[r2SCAN] Tm3Pt3Ga8 in Immm, (130) surface: surface energy per unit area = 1.3 J/m²
[r2SCAN+rVV10] KAgTeS3 in P21/c, #14: bulk elastic modulus = 21 GPa
[r2SCAN+U] NiMo2O7 in P21212: ΔE_f = -1.7 eV atom⁻¹
[r2SCAN] MgMnGa2N4 in Pmn21, #31: mean atomic volume = 12 A^3/atom
[r2SCAN] Hf2BO in R-3m, #166: net magnetization = 0.0 Bohr magnetons per atom
[optB86b-vdW] LiBa4SbTe3 in P3m1: D_calc = 5.04 g cm⁻³, signed distance to the hull of all other phases (positive above) = 18 meV atom⁻¹
[r2SCAN] Zr2VCo2IrGeBi2(100) surface in Imm2, #44, NSP calculation: E_vac − E_VBM = 4.1 eV
[r2SCAN] Ca2NiSi3 in Fddd, (113) surface, no spin: surface energy per unit area = 1.2 J/m²
[r2SCAN] Ba2ZnNiO5 in Amm2, #38: D_calc = 6.03 g cm⁻³, signed distance to the hull of all other phases (positive above) = 72 meV atom⁻¹, cohesive energy E_c = 4.73 eV atom⁻¹
[r2SCAN] Sr6Ga2O8(NH2)F in C2: ΔE_f = -2.5 eV atom⁻¹
[r2SCAN] Ba3PbSn4O12 in P4mm, #99: shear elastic modulus = 97 GPa, Young's modulus of elasticity = 239 GPa
[r2SCAN] Bi15CuTi15MoO56 in C2, #5: D_calc = 7.19 g cm⁻³, signed distance to the hull of all other phases (positive above) = 26 meV atom⁻¹, cohesive energy E_c = 5.47 eV atom⁻¹
[r2SCAN+rVV10] Pb8Tb18NiI18 in P-3m1, #164: D_calc = 7.25 g cm⁻³, signed distance to the hull of all other phases (positive above) = 23 meV atom⁻¹, density of states at the Fermi level = 0.18 per eV per atom
[r2SCAN] Zr4SnB2N2 in Pmmn, #59: ΔE_f = -1.2 eV atom⁻¹
[r2SCAN+rVV10] Cu3Ga in P63/mmc, (0001) surface: surface energy per unit area = 1.6 J/m²
[r2SCAN] Tl2Hf7N6(0001) surface in R-3m, #166: workfunction = 4.2 eV
[DD-RSH-CAM] Cd(OH)Cl in P63mc, #186: bandgap calculated with the DD-RSH-CAM functional = 5.68 eV
[r2SCAN+rVV10] Ge31MoAsTe7Se24(20-1) surface in Cm, #8: surface energy per unit area = 0.4 J/m²
[r2SCAN] La9Pt26B10 in I4mm, #107: bulk elastic modulus = 164 GPa
[r2SCAN] 2H-MoS2 in P63/mmc, #194: r2SCAN-calculated ε_inf = 11.74 [experiment: electronic permittivity 15.2 (2H, in the basal plane, 298 K, Lorentz oscillator reflectance fit)]
[r2SCAN] ordered NaMg0.75Cd0.25H3 in P21/c, #14: shear elastic modulus = 28 GPa, Young's modulus of elasticity = 69 GPa
[r2SCAN] ZrGe in Pnma, (210) surface: surface energy per unit area = 1.2 J/m²
[r2SCAN] LiV2CS2 in P-3m1, #164: bulk elastic modulus = 114 GPa
[r2SCAN] CrMn4Si2 in P4/nmm, #129: ΔE_f = -0.2 eV atom⁻¹